Compound & Space group & Case & Method & Remark & Result & experimental value \\
\hline
SiGe & R3m & - & PBEsol & - & computed energy band gap 0.41 eV & Si0.5Ge0.5 (alloy, amorphous): optical gap = 1.43 eV (film, hydrogenated a-Si,Ge:H, about 50 at.% Ge, magnetron sputtered, Tauc plot) \\
Ta3CS2 & Amm2 & - & PBEsol & - & computed energy band gap 0.00 eV & - \\
MnP-type PdSi & Pnma & -0.75% biaxial strain in the (001) plane & PBE & - & longest center-to-vertex distance in the Pd coordination polyhedron 2.930 angstrom; lattice strain perpendicular to the (001) planes 0.756 % & - \\
WNbS4 (tungsten niobium sulfide) & P-6m2 & - & rev-vdW-DF2 & - & DOS within ~0.2 eV of E_F 0.435 states/eV per atom & - \\
Ga2AlAs3 (gallium aluminum arsenide) & P3m1 & biaxially strained by -0.8% in the (10-10) plane & GFN1-xTB (tight binding) & - & strain energy per atom 1.024 meV per atom; average in-plane stress (σ_xx + σ_yy)/2 (tensile > 0) -0.902 GPa & - \\
GaBPSb & P3m1 & +0.8% biaxial strain in the (10-10) plane & LDA & without LO-TO splitting & maximum zone-center phonon frequency (no LO-TO splitting) 665 cm^-1 & - \\
SnPbSi (tin lead silicide) & Cm & - & PBE & - & lowest zone-center optical phonon frequency (negative if imaginary) 34.34 cm^-1 & - \\
MgZnO2 (magnesium zinc oxide) & R-3m & biaxially strained by -1.5% in the (0001) plane & PBE & - & lowest zone-center optical phonon frequency (negative if imaginary) 174.6 cm^-1 & - \\